Computed values

Compound & Functional & Shortest tungsten-tungsten distance [Å] \\
\hline
the Σ43 (761)[-111] symmetric tilt grain boundary in bcc W & r²SCAN & 2.48 \\